* Rb2RhBr2Cl4 in I4/mmm: r²SCAN+rVV10 μ0M 0.048 T, DOS spin polarization at EF -100 %
* Sr4Fe3InO12 in Im-3m: r²SCAN+U μ0M 0.54 T, DOS spin polarization at EF 71 %
* MoNi4Rh in C2/m: r²SCAN μ0M 0.29 T, DOS spin polarization at EF -3 %
* Ti12CoIn3 in #123: r²SCAN μ0M 0.63 T, DOS spin polarization at EF 12 %